Simulation summary

| crystal | space group | case | theory | remark | result |
|---|---|---|---|---|---|
| SrAgAl<sub>3</sub>Ga<sub>3</sub> | P4mm, No. 99 | - | DFT (r2SCAN) | - | formation energy per atom -0.26 eV per atom |
| SnSi9 | Cm | P substituting for Si (site 1 of 5), 1 in 27 | DFT (r2SCAN) | - | lattice constant a 6.777 angstrom; lattice parameter b 19.57 angstrom; lattice constant c 3.922 angstrom; mean distance between the dopant and its 4 nearest neighbours 2.358 angstrom; relative variation of the volume per atom -0.837 % |
| HfRu<sub>2</sub>Ge | Fm-3m, No. 225 | (1 1 0) face, 8.8 Å film | DFT (r2SCAN) | - | density of states within about 0.2 eV of the Fermi energy 0.455 states/eV per atom |
| MgZrN2 | Pnma | (100) surface, 9.6 Å film | TM | - | valence band maximum below the vacuum level 4.20 eV |
| ThC | - | (001) film, about 8 Å thick, with Y for the outermost Th | HSE12s+SOC | - | density of states within about 0.2 eV of the Fermi energy 0.483 states/eV per atom |
| RuAl<sub>2</sub> | I4/mmm, No. 139 | arsenic at the ruthenium position, 1 in 9 | DFT (PBEsol) | - | substitutional energy 3.66 eV |
| ordered Mg<sub>0.2</sub>Hg<sub>0.8</sub>Se<sub>0.2</sub>Te<sub>0.8</sub> | Imm2, No. 44 | (0 1 0) face, 6.8 Å film | DFT (PBEsol) | - | γ<sub>surf</sub> 0.25 J m-2 |
| Co<sub>2</sub>HfSiGe | Cmcm, No. 63 | - | DFT (PBEsol) | doubtful: it relaxed to a cell whose proportions differ from the given one's by over 8% | V/N 13.5 Å³ per atom |